{"compound": "amorphous GaZnO_x (Ga/Zn = 2/1)", "system": "Zn atom (bonded to 4 O; 3.73 Å from the defect) at an O vacancy (charge +2; the missing O was bonded to 2 Ga and 1 Zn; nearest metals Zn at 2.6 Å, Zn at 3.0 Å, Ga at 3.1 Å, Ga at 3.2 Å and Ga at 3.6 Å)", "method": "r2SCAN", "remark": "not checked against measurements; a learned potential made the glass; without the cell's charged background, about 0.2 eV higher per unit of positive charge; with the core hole its sign may differ", "initial-state Zn 1s binding-energy shift (relative to its element's mean in the defect-free film) [eV]": 0.55, "initial-state Zn 1s binding-energy shift (relative to the same atom without the defect) [eV]": 0.16}
{"compound": "NiCl2* dissociation into NiCl* and Cl* on Si-terminated NiSi2(111) with 6.1 preadsorbed I atoms per nm²", "system": "lateral cell area: 1.15 nm²", "method": "optB88-vdW//rev-vdW-DF2", "remark": "the same calculation in rev-vdW-DF2 missed its lab check on clean surfaces' barriers; a bond is so stretched that an adsorbate may be little more than its pieces; further bonds break past the saddle", "activation barrier from the adsorbed reactant [eV]": 0.11}
{"compound": "(0001)-oriented wurtzite ZnO between short-circuited nitrogen-terminated ZrN(111) electrodes", "system": "8 cation planes thick, rock-salt ZrN strained to fit the film, abrupt single-domain model, at the interface that the polarization points away from", "method": "r2SCAN+rVV10", "remark": "not checked against measurements", "distance from the film's outermost cations to the electrode's first plane [Å]": 2.43, "buckling of the electrode's first plane [Å]": 0.00, "Bader charge of the nearer half of the electrode [e/nm²]": 2.20, "mean Bader charge of the film's outermost O [e]": -1.22, "greatest height of the film's O beyond its outermost cations [Å]": 0.55}
{"compound": "fluorinated monoclinic HfO2(-111), with 18.3 F per nm²", "system": "recoil ejection of HfF from the surface, kick 25° from the outward normal at a random open azimuth to the group HfF as a whole, which has 3 Hf-O and 4 Hf-F bonds to the surface and whose Hf lies 1.78 Å below the highest atom, 1.31 nm² cell at 0 K, one trajectory after a recoil of 13.0 eV, the departing fragment being the kicked atoms with any ligands that hung on them, less any that have broken away", "method": "r2SCAN molecular dynamics", "remark": "may be off, as the trajectory didn't conserve energy well", "rise of the departing fragment (at 183.6 fs) [Å]": 3.53, "rise of the departing fragment (at 226.28 fs) [Å]": 4.02, "rise of the departing fragment (at 308.32 fs) [Å]": 4.51, "rise of the departing fragment (at 386.67 fs) [Å]": 5.01}
{"compound": "amorphous InGaZnO_x (In/Ga/Zn molar ratio 2/1/1)", "system": "H atom (of a hydroxyl; nearest O at 0.973 and 2.26 Å; its O has In at 2.18 Å (which has 5 O), In at 2.30 Å (6 O), In at 2.31 Å (5 O); H at 2.28 Å) at an O vacancy holding two H (charge +2; as one H on metal and a hydroxyl; the missing O was bonded to 1 In, 2 Ga and 1 Zn; nearest metals Ga at 1.7 Å, Zn at 2.0 Å, In at 2.2 Å, Ga at 2.9 Å and In at 3.8 Å)", "method": "HSE06 on r2SCAN geometries", "remark": "such values missed their lab check, which had only other elements; a learned potential made the glass", "quadrupole coupling C_Q of ²H [MHz]": 0.276, "field-gradient asymmetry η": 0.02}
{"compound": "m-ZrO2", "system": "C_O–Nb_Zr center, charge 0, spin 1/2, on the O site with 4 Zr at a mean 2.21 Å, about C1 symmetry, nucleus: Zr with 6 O at 2.04 to 2.29 Å and 1 C at 2.38 Å, 2.38 Å from the atom with the most spin", "method": "HSE06", "remark": "hardly checked against measurements for such a metal; this charge is never the stable one; the isotropic part is numerically unsure by about 3 MHz; the isotropic part lacks core polarization", "isotropic ⁹¹Zr hyperfine coupling a [MHz]": -51.2}
{"compound": "c-In2O3", "system": "C_O–H_i center, M_tot = 1 μ_B at q = 0, M_tot = 0 μ_B at q = -1", "method": "r2SCAN + one-dimensional multiphonon theory with HSE06 coupling", "remark": "one charge is never the lowest (negative U); the carrier changes its orbital on the way; the host also self-traps holes; from an extrapolated curve; other routes probably dominate; such values missed their lab check badly, and real capture can be far faster", "direct multiphonon capture cross-section at 300 K (hole capture at charge -1) [cm²]": 3.5e-15}
{"compound": "wurtzite BeO", "space_group": "P63mc", "system": "Cl migration by the vacancy mechanism, path: the lowest for long-range travel within one plane, on O's site, paired with a vacancy of O, charge +1", "method": "r2SCAN", "remark": "a rival form or path lies close; not checked against measurements", "migration volume (positive if pressure raises the barrier) [Å³]": 4.7, "slope of the migration barrier with tensile biaxial strain in the (001) plane [meV/%]": -128, "slope of the migration barrier with tensile strain under uniaxial stress along [100] (minimum over orientations) [meV/%]": -101, "slope of the migration barrier with tensile strain under uniaxial stress along [100] (maximum over orientations) [meV/%]": 17}